r2SCAN+rVV10 gives a top Zr atom (originally bonded to already come out onto the surface, 6.4 Å from its site, and has 6 F) carrying 2 py (py = pyridine) on fluorinated m-ZrO2(-111), F areal density 18.0 × 10¹⁴ cm⁻² (rebuilt surface, 1.33 nm² simulation cell) (remark: crowded by its periodic images; includes a rearrangement of the surface; the surface has many rebuilt forms, and lower ones may exist; the surface is metastable, as it has a lower form) a Bader charge of the Zr atom of 2.79 e, a total Bader charge of the ligands of 0.32 e, an outward displacement of the Zr atom of -0.08 Å, a length of the Zr atom's shortest bond to the surface of 2.17 Å and a number of the Zr atom's remaining bonds to the surface of 3.

PBEsol + Boltzmann transport with a constant mean free path predicts that ZrMoSi (space group Pnma) (relaxed using the r2SCAN functional, b the shortest axis and c the longest) (remark: not checked against measurements) has a transverse orbital magnetoresistance Δρ/ρ (averaged over three axes, with field times mean free path at 100 T nm) of 3.1 %, a transverse orbital magnetoresistance Δρ/ρ (averaged over three axes, with field times mean free path at 1000 T nm) of 76 %, a longitudinal orbital magnetoresistance Δρ/ρ (averaged over three axes, with field times mean free path at 100 T nm) of 1.4 % and a longitudinal orbital magnetoresistance Δρ/ρ (averaged over three axes, with field times mean free path at 1000 T nm) of 27 %.